Computed values

Task: estimate the r2SCAN meta-GGA result for CaCu5-type Cu₅Y.
Answer: enthalpy of formation -0.19 eV/atom

Q: What does r²SCAN+U give for WNiSrBaO₆ (P4/nmm)?
A: The enthalpy of formation is -2.62 eV/atom.

Task: estimate the r2SCAN meta-GGA result for MoBa₂O₄ (I4/mmm).
Answer: enthalpy of formation -2.71 eV/atom

Task: estimate the r²SCAN+rVV10 result for In₃₆FeTe₁₈Se₁₇ (P3m1).
Answer: enthalpy of formation -0.47 eV/atom

Q: What does r2SCAN meta-GGA give for GaPt₂Sr₂ (C2/c)?
A: The enthalpy of formation is -0.95 eV/atom.

Q: What does r2SCAN meta-GGA give for Ti₃CdN₂ (P6₃/mmc)?
A: The enthalpy of formation is -1.38 eV/atom.

Q: What does r²SCANh give for zinc blende InSb (F4̄3m)?
A: The enthalpy of formation is -0.29 eV/atom.
In the lab, it shows a formation enthalpy of -30.5 kJ/mol (298.15 K).

Q: What does r2SCAN meta-GGA give for Sr2Sb2O7 (Imma)?
A: The enthalpy of formation is -2.33 eV/atom.